{"formula": "Nb2WGe6", "sg": "C222, #21", "xc": "WC", "calculated band gap [eV]": 0.00}